First-principles data

- reaction MoCp(CO)2(NO)* → MoCp(CO)2* + NO* on Mo(321) precovered with 10.8 H per nm², supercell area of 1.67 nm²: harmonic transition-state theory on r²SCAN+rVV10//rev-vdW-DF2 (remark: the same calculation in rev-vdW-DF2 missed its lab check on clean surfaces' barriers; an adsorbed state may be short-lived; a lower path, on which other bonds change too, may exist; may be too fast, as any rise to the separated fragments isn't counted) log10 of the forward rate constant in s⁻¹ (200 °C) 3.8, log10 of the forward rate constant in s⁻¹ (300 °C) 5.4, log10 of the forward rate constant in s⁻¹ (400 °C) 6.6
- monoclinic HfO2 [P21/c], Mg on Hf's site next to Y on Hf's site, charge 0, spin 1/2, about C1 symmetry, nucleus: O with 3 Hf at 2.05 to 2.14 Å, 3.28 Å from the atom with the most spin: r²SCAN on HSE06 geometries quadrupole coupling eQVzz/h of ¹⁷O 0.99 MHz, net spin on the atom (in its Voronoi cell) 0.101 electrons
- C diffusion along the coincidence interface of Ir(111) with two sheets of graphene, cell matching 13:16, misorientation 13.9°, strain on graphene -0.5%/-0.5%: rev-vdW-DF2 (remark: the same calculation in r2SCAN missed its lab check; an idealized interface) activation energy including any defect formation (along [-101]) 0.89 eV, activation energy including any defect formation (along [1-21]) 0.89 eV, activation energy in the easiest direction minus the bulk's -0.68 eV, activation energy in the easiest direction minus the bulk's, plus the segregation energy -2.70 eV
- a regular O atom near the interface of HfO2 on Si(001), 0.3 Å into the amorphous HfO2 from interface 1, the upper (001) face of Si against HfO2, total charge +1, reaction: H in a bond of the channel → H on the interface's O: DFT (r2SCAN) (remark: one path at one site in one model; more than one step, with one saddle converged; not checked against measurements) forward barrier 1.85 eV, reverse barrier 1.14 eV
- amorphous In-Ga-Zn-O (In:Ga:Zn = 2:1:3), Zn atom (bonded to 3 O and 1 H; to 4 O without the defect; 1.84 Å from the defect) at an O vacancy holding one H (charge -1; as H on metal; the missing O was bonded to 2 In and 2 Zn; nearest metals Zn at 1.7 Å, In at 1.8 Å, Zn at 2.0 Å, In at 2.4 Å and In at 3.5 Å): DFT (r2SCAN) (remark: not checked against measurements; a learned potential made the glass; it may ionize in a larger cell; metals trap two of the electrons, and in HSE06 such forms are almost never as stable as charge +1; without the cell's charged background, about 0.2 eV higher per unit of positive charge; with the core hole its sign may differ) initial-state Zn 1s binding-energy shift (relative to its element's mean in the defect-free film) 0.48 eV, initial-state Zn 1s binding-energy shift (relative to the same atom without the defect) 0.54 eV
- second intermediate in the aqueous cleavage of the Si-Si bond of Si(OH)3-Si(SiH3)2GeH3 (a cluster model of SiGe) by HF2⁻, 3 further explicit waters, etchant at 1 mol/L, associative path; at this point: with the bond broken and a new group on the center: ωB97M-V/SMD//B3LYP-D4 intrinsic atomic orbital charge on the central Si 1.99 e, intrinsic atomic orbital charge on the leaving Si -0.51 e, Si-F Wiberg bond order (new bond) 0.62
- monoclinic zirconia [No. 14], lanthanum–hydrogen complex (La_Zr–H_i), q = +1, S = 1/2, approximately C1 symmetry: r²SCAN on HSE06 geometries (remark: a lower, rearranged state exists) net spin on all the H atoms 0.00 electrons, net spin on all the La atoms 0.03 electrons, net spin on all the O atoms 1.00 electrons, net spin on all the Zr atoms -0.03 electrons
- Cu(110) (clean surface), surface Cu atom (bonded to 7 Cu, and to Si of the adsorbate; level with the adsorbate-free surface's top heavy atom) beside the adsorbed product of the step SiH4 → SiH3* + H*, adsorbate coverage of 0.93 per nm²: r²SCAN on r²SCAN+rVV10 geometries (remark: the product may have lower forms) Bader charge of Cu (ground state) 0.01 e, Bader charge of Cu (with the core hole, counting its charge) 0.46 e
- a-In-Ga-O (cation ratio In:Ga = 1:2), In atom (with a share of the trapped electrons; neighbours O at 2.08, 2.30, 2.33, 2.39 and 2.41 Å; nearest metal In at 2.92 Å; 2.48 Å from the defect) at interstitial H (charge -1; as a hydroxyl; nearest metals In at 2.5 Å, In at 2.5 Å, In at 2.5 Å, Ga at 2.9 Å and Ga at 3.1 Å): HSE06 ΔSCF on r²SCAN geometries (remark: not checked against measurements; a learned potential made the glass; metals trap two of the electrons, and in HSE06 such forms are almost never as stable as charge +1; includes a lasting rearrangement of the glass; without the cell's charged background, about 0.2 eV higher per unit of positive charge) core-level In 3d binding-energy shift (relative to its element's mean in the defect-free film) -0.64 eV
- clean TiN(100) surface, one impact of a neutral 25 eV Ar atom, impact along the surface normal, target point offset 0.1 Å from the center of the largest top-layer opening, initial lateral distances 1.40 and 1.58 Å to top N atoms, substrate temperature 0 K, depths referenced to the highest host atom, positive inward: r²SCAN molecular dynamics (remark: one trajectory, not a mean) gain in potential energy (at 1.2 fs) -0.03 eV, gain in potential energy (at 7.1 fs) -0.03 eV, gain in potential energy (at 13 fs) 0.25 eV, gain in potential energy (at 19 fs) 1.99 eV, gain in potential energy (at 25.5 fs) 8.02 eV, gain in potential energy (at 32.4 fs) 14.59 eV
- atomic N adsorbed on Ir(111) precovered with 2.9 CH2CHCH2 per nm², 1.03 nm² cell: RPBE//rev-vdW-DF2 (remark: the same calculation in rev-vdW-DF2 missed its lab check on clean surfaces) formation energy (against NH3(g) and H2(g)) 0.91 eV, change in adsorption energy from the clean surface (positive if weaker) 0.01 eV
- parallel-oriented bilayer of GaSe-type AlSe sliding with AbbA BccB as the initial and AbbA CaaC as the final stacking, site letters run upward through the stack, cations lowercase and anions uppercase: optB86b-vdW (remark: the same calculation in r2SCAN+rVV10 missed its lab check; sensitive to the choice of valence shells) width of a shear domain wall (Frenkel-Kontorova model) 4.38 nm
- NH2/NH-terminated β-Si3N4(0001) (6.0 NH2 nm⁻², 6.0 NH nm⁻²), band of the Si-N stretch of NH2 bonded to Si (mixed with the motion of the slab's own bonds; 6 modes per cell) at the reacting site before the step N-MoF5* + NH3 → N-MoF4(NH2)* + HF (earlier: MoF6 binds at N-H and loses F as HF; one surface proton had also moved), 1.5 nm² surface cell: r²SCAN+rVV10 (remark: such values missed their lab check in r2SCAN+rVV10; less sure, as it couples to atoms that were held) harmonic wavenumber (intensity-weighted mean) 870 cm-1, harmonic wavenumber with D in place of H 826 cm-1
- (100) surface of Si0.5Ge0.5 in the 2×1 reconstruction with one Cl at each end of every dimer, etch step (*Si)SiCl3 + *Ge-Cl → *Si-*Ge + SiCl4(g), where the two that stay were already bonded before the step (SiCl4 leaving, with a neighbour's Cl; once the site has reacted with 2 Cl2), initial-state bond distances at the Si site: 2.05, 2.05 and 2.06 Å to Cl, 2.46 Å to another Si, with the 2.46 Å bond breaking, surface cell of 1.22 nm²: HSE06-D3(BJ)//r²SCAN+rVV10 (remark: r2SCAN+rVV10 missed its lab check on barriers; includes the strain of a crowded layer; one random arrangement of the alloy) activation barrier 0.71 eV
- amorphous In-Ga-Zn-O (In:Ga:Zn = 3:1:2), O atom (bonded to 1 In, 2 Ga and 1 Zn; 3.89 Å from the defect) at interstitial H (charge +1; as a hydroxyl; nearest metals In at 2.5 Å, Ga at 2.5 Å, In at 2.6 Å, In at 2.7 Å and Zn at 2.8 Å): DFT (r2SCAN) (remark: not checked against measurements; a learned potential made the glass; without the cell's charged background, about 0.2 eV higher per unit of positive charge; with the core hole its sign may differ) initial-state O 1s binding-energy shift (relative to its element's mean in the defect-free film) 0.06 eV, initial-state O 1s binding-energy shift (relative to the same atom without the defect) 0.18 eV
- V substituting for Cu in amorphous Cu50Zr50, arithmetic mean over sites: DFT (r2SCAN) (remark: not checked against measurements; a learned potential made the glass; only 1 site gave a value; sites were chosen for an easy hop of the host's atom) binding energy to a neighbouring Cu vacancy (positive if they attract) 0.08 eV, barrier to hop into a neighbouring Cu vacancy 0.08 eV
- HfSiO4 [I41/amd], Si on Hf's site next to Si on Hf's site, charge -2, atom: O with 1 Si at 1.58 Å and 1 Hf at 2.06 Å, 2.2 Å from the defect: DFT (r2SCAN) Bader charge of O (ground state) -1.45 e, change in the Bader charge of O (from the perfect crystal) 0.03 e
- bare (010) surface of NiSi (space group Pnma, b < a and b < c), N atom (bonded to 2 C and Ta; N-C 1.45 to 1.46 Å, N-Ta 2.05 Å) of intact adsorbed Ta(NMe2)5, adsorbate coverage of 0.44 per nm²: PBEsol ΔSCF on r²SCAN+rVV10 geometries (remark: not checked against measurements; the thin slab distorts; the surface is metastable, as it has a lower form; at best metastable, as a reacted form is lower; a charge-transfer final state, so the main line may lie higher) core-level N 1s binding-energy shift (relative to N bonded to 2 C and Ta in gaseous Ta(NMe2)5, a mean over 5 such atoms, after adding the adsorbate-free surface's work function) 0.63 eV
- diamond-cubic Ge [Fd-3m], As on Ge's site next to P on Ge's site, net spin 1 μB at charge +1 and 0 μB at charge 0, in a metastable form at charge 0: HSE06 + one-dimensional multiphonon theory (remark: the pair isn't bound at some charges; from an extrapolated curve; other routes probably dominate; such values missed their lab check badly, and real capture can be far faster) direct multiphonon capture cross-section at 300 K (electron capture at charge +1) 7e-15 cm², direct multiphonon capture cross-section at 150 K (electron capture at charge +1) 1.1e-15 cm², direct multiphonon capture cross-section at 450 K (electron capture at charge +1) 1.5e-14 cm², direct multiphonon capture coefficient at 300 K (electron capture at charge +1) 1.8e-07 cm³/s, activation energy of the capture cross-section near 300 K (electron capture at charge +1) 0.06 eV
- first transition state in the aqueous cleavage of the Hf-N bond of HfF3-NH2 (a cluster model of the oxidised surface of a nitride of Hf) by HF with H3O⁺, 3 further explicit waters, etchant at 1 mol/L, its parts already together, a path on which the metal first binds the new group; at this point: Hf-F forms and H transfer: B3LYP-D4/C-PCM Hf-N distance (bond to the leaving group) 2.321 Å, magnitude of the imaginary frequency 88 cm-1, Hf-F distance (forming bond) 2.754 Å, angle between the forming bond and the bond to the leaving group 70 degrees
- cyclo[CCCHCHCHCH]_ads → cyclo[CCCCHCHCH]_ads + H_ads at the rhodium (100) surface: r²SCAN+rVV10//rev-vdW-DF2 (remark: the same calculation in rev-vdW-DF2 missed its lab check) activation barrier from the adsorbed reactant 1.66 eV
- perovskite CaTiO3 with 4 Ca replaced by Nd and 4 Ti by Al in a supercell of 8 formula units, single quasirandom supercell with P1 symmetry at zero stress, pseudocubic axes a, b, c from shortest to longest: r²SCAN+rVV10 (remark: not checked against measurements) lattice constant a 3.773 Å, lattice constant b 3.788 Å, lattice constant c 3.794 Å, volume per formula unit 54.22 Å³
- orthorhombic Ni2Si (dinickel silicide) [No. 62], interstitial copper: RPBE on r²SCAN geometries (remark: not checked against measurements) solution energy (against bulk Cu) 3.41 eV
- the transition state in the aqueous cleavage of the V-O bond of VO(OH)2-OVO(OH)2 (a cluster model of V2O5) by water, 3 further explicit waters, in pure water, hydrolysis; at this point: V-O breaks: ωB97M-V/SMD//B3LYP-D4 V-O Wiberg bond order (bond to the leaving group) 0.07